[r²SCAN+rVV10] adsorbed Mo(CO)₆ on alpha-cristobalite SiO₂(101), 4.9 single SiOH/nm², molecularly adsorbed at 0.61 per nm²: min. nonbonded d(O···H), O in adsorbate, H in surface = 2.50 Å
[B2GP-PLYP-D3(BJ)//ωB97X-D3(BJ)] the gas-phase ion-pair formation e⁻ + CHF2Br → CHF2⁺ + Br⁻ + e⁻ (remark: not checked against measurements): thermochemical threshold at 0 K = 8.31 eV
[rev-vdW-DF2] the reaction AlH3I* → AlH3* + I* on Al-terminated θ-CuAl2(001): r(Al···I) of the scissile bond in the transition structure = 4.14 Å, modulus of the imaginary harmonic frequency of the transition structure on a rigid slab = 22 cm^-1, ZPE(TS) − ZPE(reactant state) = -0.03 eV
[HSE06-D3(BJ)//r²SCAN+rVV10] Si₀.₅Ge₀.₅(100)-2×1 with one Cl saturating the dangling bond of each dimer atom, etch step (*GeCl)(*Si)2SiCl + HCl(g) → (*Si)2SiCl2 + *GeHCl (HCl breaking the Si-Ge dimer bond), scission of the 2.47 Å bond at the Si center initially coordinated by one Cl (2.05 Å), two Si (2.34, 2.36 Å) and one Ge (2.47 Å), 1.22 nm² cell (remark: not checked against measurements; one random arrangement of the alloy): binding energy of the reactant to the surface (negative if bound) = -0.18 eV, energy of the product state with respect to the non-interacting reactants = -0.10 eV
[HSE06] V_N in the a-Ta₂O₅/TiN(001) stack (two TiN(001) electrodes, O excess of 5.2 nm⁻²), in the interfacial atomic layer of the electrode at interface 1, 5 Ti nearest neighbours, areal density 8.6×10¹³ cm⁻² (remark: one site in one model; not checked against measurements): formation energy with E_F at the electrode Fermi level, relative to N₂ molecules = 2.18 eV
[rev-vdW-DF2] AlH₃* on Al-terminated Al₃Ti(110) (remark: this method missed its lab check): E_ads (negative if bound) = -1.94 eV, E_f relative to Al(s) and H₂(g) = -0.56 eV
[r²SCAN+rVV10] calcium-doped Hf₀.₅Zr₀.₅O₂ in the polar Pca2_1 phase, Ca on 3.12% of cation sites with compensating V_O on 1.56% of O sites, 0 GPa, Zr₁₆Hf₁₅CaO₆₃ quasirandom supercell, single configuration: effective coordination number of O = 3.4, average bond length l_av of O = 2.137 Å
[PBEsol ΔSCF on r²SCAN+rVV10 geometries] amorphous Al2O3 with 7.2 OH per nm², surface O atom (bonded to 3 Al; 3.0 Å below the adsorbate-free surface's top heavy atom) beside reacted HI (split into I (with no bond to the surface) and H (on O)), coverage 0.90 per nm² (remark: its lab check passed, but had no case like this; one small patch, and a learned potential made the glass; the surface is metastable, as it has a lower form; other products may be lower): O 1s core-level binding energy (CLBE, from the surface's pre-adsorption vacuum level, aligned to one measured peak) = 535.73 eV, O 1s binding energy shift relative to the substrate peak = -0.31 eV
[B3LYP-D4/C-PCM with 12 explicit outer waters] aqueous [Fe(C₃H₁₁N₂)(OH)(H₂O)₄]³⁺ ion, octahedral, sextet, ligand bound by 1 amine N, protonated at amine N; ligand, in any protonation state: 1,3-diaminopropane: ⟨r(Fe–N_amine)⟩ = 2.160 Å, mean Fe–O(hydroxido) bond length = 1.861 Å, d_avg(Fe–OH₂) = 2.116 Å, count of donated hydrogen bonds to outer-sphere water = 10, no. of H-bonds accepted from outer H₂O = 3
[dielectric-dependent range-separated hybrid r²SCAN] substitutional Fe on the Hf site in freestanding 1T-HfS₂ monolayer (remark: the defect holds the carrier little better than the perfect sheet does; such values missed their lab check): double donor level (+2/+1) above E_v = 0.24 eV, double donor level (+2/+1) below E_c = 2.81 eV, (+2/+1) transition level referenced to vacuum = -7.25 eV
[r2SCAN] amorphous multicomponent oxide with In, Ga and Zn cations in a mole ratio of 2:1:1, O atom (bonded to 2 In and 1 Ga; 2.82 Å from the defect) at interstitial H (charge +1; as a hydroxyl; nearest metals In at 2.4 Å, In at 2.5 Å, Ga at 2.6 Å, In at 2.8 Å and In at 3.0 Å) (remark: such values missed their lab check; a learned potential made the glass): C_Q (e²qQ/h) of ¹⁷O = 4.75 MHz, EFG tensor asymmetry = 0.42
[LC-ωPBE-D3(BJ)/SMD//B3LYP-D4] the aqueous cleavage of the Si-N bond of Si(NH2)2(OH)-NH2 (a cluster model of silicon nitride) by water (helped by H3PO4), 3 further explicit waters, etchant at 1 mol/L, associative path (remark: this method missed its lab check; the change with temperature is unreliable; ωB97M-V's Si-N barriers are far below those from measured etch rates): log10(k_Eyring/s⁻¹) per bond at 80 °C with 1 mol/L etchant = 7.1, log10(k_Eyring/s⁻¹) per bond at 160 °C with 1 mol/L etchant = 8.3